Calculated properties

Crystal	Symmetry	Method	Result
RhPt12Ga3	P4/mmm, tetragonal	DFT (r2SCAN)	4d-projected local density of states at the Fermi level per eV per rhodium atom 1.69; 5d-projected local density of states at the Fermi level per eV per platinum atom 0.89; 4s-projected local density of states at the Fermi level per eV per gallium atom 0.068; 4p-projected local density of states at the Fermi level per eV per gallium atom 0.096
Zr5Al3P	P63/mcm, hexagonal	DFT (r2SCAN)	4d-projected local density of states at the Fermi level per eV per zirconium atom 0.90; 3p-projected local density of states at the Fermi level per eV per aluminum atom 0.38; 3p-projected local density of states at the Fermi level per eV per phosphorus atom 0.15
filled skutterudite PrFe4P12	-	DFT (r2SCAN)	5d-projected local density of states at the Fermi level per eV per praseodymium atom 0.062; 3d-projected local density of states at the Fermi level per eV per iron atom 0.72; 3p-projected local density of states at the Fermi level per eV per phosphorus atom 0.24
Ca2Ga3Ge	Cm, monoclinic	DFT (r2SCAN)	3d-projected local density of states at the Fermi level per eV per calcium atom 0.34; 4s-projected local density of states at the Fermi level per eV per gallium atom 0.065; 4p-projected local density of states at the Fermi level per eV per gallium atom 0.24; 4s-projected local density of states at the Fermi level per eV per germanium atom 0.065; 4p-projected local density of states at the Fermi level per eV per germanium atom 0.25
MgPt4	I4/m, tetragonal	DFT (r2SCAN)	5d-projected local density of states at the Fermi level per eV per platinum atom 1.09
YAm5N6	C2/m	DFT (r2SCAN)	4d-projected local density of states at the Fermi level per eV per yttrium atom 0.18; 6d-projected local density of states at the Fermi level per eV per americium atom 0.18; 5f-projected local density of states at the Fermi level per eV per americium atom 1.55; 2p-projected local density of states at the Fermi level per eV per nitrogen atom 0.15
Hf4RhAg	P4/mmm, tetragonal	DFT (r2SCAN)	5d-projected local density of states at the Fermi level per eV per hafnium atom 0.45; 4d-projected local density of states at the Fermi level per eV per rhodium atom 0.59; 4d-projected local density of states at the Fermi level per eV per silver atom 0.045
CrPd9Ga2	P4/mmm, tetragonal	DFT (r2SCAN)	3d-projected local density of states at the Fermi level per eV per chromium atom 1.07; 4d-projected local density of states at the Fermi level per eV per palladium atom 0.81; 4s-projected local density of states at the Fermi level per eV per gallium atom 0.14; 4p-projected local density of states at the Fermi level per eV per gallium atom 0.12
La2Ir3PtAl4	P-4m2, tetragonal	DFT (r2SCAN)	5d-projected local density of states at the Fermi level per eV per lanthanum atom 0.69; 4f-projected local density of states at the Fermi level per eV per lanthanum atom 0.091; 5d-projected local density of states at the Fermi level per eV per iridium atom 0.40; 5d-projected local density of states at the Fermi level per eV per platinum atom 0.11; 3p-projected local density of states at the Fermi level per eV per aluminum atom 0.44
BaSbP	P21/m, monoclinic	r²SCAN+rVV10	5d-projected local density of states at the Fermi level per eV per barium atom 0.20; 5s-projected local density of states at the Fermi level per eV per antimony atom 0.036; 5p-projected local density of states at the Fermi level per eV per antimony atom 0.37; 3p-projected local density of states at the Fermi level per eV per phosphorus atom 0.25
Mg4PtAu2	R-3m, rhombohedral	DFT (r2SCAN)	5d-projected local density of states at the Fermi level per eV per platinum atom 0.11; 5d-projected local density of states at the Fermi level per eV per gold atom 0.030
LaY2Bi3	P-3m1, trigonal	r²SCAN+rVV10	5d-projected local density of states at the Fermi level per eV per lanthanum atom 0.14; 4f-projected local density of states at the Fermi level per eV per lanthanum atom 0.032; 4d-projected local density of states at the Fermi level per eV per yttrium atom 0.12; 6s-projected local density of states at the Fermi level per eV per bismuth atom 0.00; 6p-projected local density of states at the Fermi level per eV per bismuth atom 0.078
KRhNpSe3	P21/m, monoclinic	r²SCAN+rVV10	4d-projected local density of states at the Fermi level per eV per rhodium atom 0.63; 6d-projected local density of states at the Fermi level per eV per neptunium atom 0.10; 5f-projected local density of states at the Fermi level per eV per neptunium atom 0.66; 4p-projected local density of states at the Fermi level per eV per selenium atom 0.19
VPd2Pt3	P21/m, monoclinic	DFT (r2SCAN)	3d-projected local density of states at the Fermi level per eV per vanadium atom 1.47; 4d-projected local density of states at the Fermi level per eV per palladium atom 0.60; 5d-projected local density of states at the Fermi level per eV per platinum atom 0.73
Sr2La3Sn4	P21/c	DFT (r2SCAN)	4d-projected local density of states at the Fermi level per eV per strontium atom 0.20; 5d-projected local density of states at the Fermi level per eV per lanthanum atom 0.58; 4f-projected local density of states at the Fermi level per eV per lanthanum atom 0.043; 5s-projected local density of states at the Fermi level per eV per tin atom 0.011; 5p-projected local density of states at the Fermi level per eV per tin atom 0.15
LaPd2Al3	Cmcm, orthorhombic	DFT (r2SCAN)	5d-projected local density of states at the Fermi level per eV per lanthanum atom 0.95; 4f-projected local density of states at the Fermi level per eV per lanthanum atom 0.071; 4d-projected local density of states at the Fermi level per eV per palladium atom 0.25; 3p-projected local density of states at the Fermi level per eV per aluminum atom 0.30
CaZn2Si2	P4/nmm	DFT (r2SCAN)	3d-projected local density of states at the Fermi level per eV per calcium atom 0.12; 3d-projected local density of states at the Fermi level per eV per zinc atom 0.011; 3p-projected local density of states at the Fermi level per eV per silicon atom 0.25
CuAsS	R-3m, rhombohedral	r²SCAN+rVV10	3d-projected local density of states at the Fermi level per eV per copper atom 0.67; 4s-projected local density of states at the Fermi level per eV per arsenic atom 0.043; 4p-projected local density of states at the Fermi level per eV per arsenic atom 0.19; 3p-projected local density of states at the Fermi level per eV per sulfur atom 1.01
Sc4Ag3Ga2	C2/m, monoclinic	DFT (r2SCAN)	3d-projected local density of states at the Fermi level per eV per scandium atom 1.07; 4d-projected local density of states at the Fermi level per eV per silver atom 0.065; 4s-projected local density of states at the Fermi level per eV per gallium atom 0.018; 4p-projected local density of states at the Fermi level per eV per gallium atom 0.31
Pt2ZrAl	P63/mmc, hexagonal	DFT (r2SCAN)	4d-projected local density of states at the Fermi level per eV per zirconium atom 0.86; 5d-projected local density of states at the Fermi level per eV per platinum atom 0.19; 3p-projected local density of states at the Fermi level per eV per aluminum atom 0.67
La21Cr8Sn7C12	R3m, rhombohedral	DFT (r2SCAN)	5d-projected local density of states at the Fermi level per eV per lanthanum atom 0.23; 4f-projected local density of states at the Fermi level per eV per lanthanum atom 0.022; 3d-projected local density of states at the Fermi level per eV per chromium atom 0.25; 5s-projected local density of states at the Fermi level per eV per tin atom 0.002; 5p-projected local density of states at the Fermi level per eV per tin atom 0.078; 2p-projected local density of states at the Fermi level per eV per carbon atom 0.045
InGa2	Imma, orthorhombic	DFT (r2SCAN)	5s-projected local density of states at the Fermi level per eV per indium atom 0.13; 5p-projected local density of states at the Fermi level per eV per indium atom 0.26; 4s-projected local density of states at the Fermi level per eV per gallium atom 0.069; 4p-projected local density of states at the Fermi level per eV per gallium atom 0.33
Sr2MgPd2Zn	Ibam, orthorhombic	DFT (r2SCAN)	4d-projected local density of states at the Fermi level per eV per strontium atom 0.36; 4d-projected local density of states at the Fermi level per eV per palladium atom 0.084; 3d-projected local density of states at the Fermi level per eV per zinc atom 0.003
Ta2Nb4Ga3C3	C2/c	DFT (r2SCAN)	5d-projected local density of states at the Fermi level per eV per tantalum atom 0.60; 4d-projected local density of states at the Fermi level per eV per niobium atom 0.75; 4s-projected local density of states at the Fermi level per eV per gallium atom 0.004; 4p-projected local density of states at the Fermi level per eV per gallium atom 0.14; 2p-projected local density of states at the Fermi level per eV per carbon atom 0.065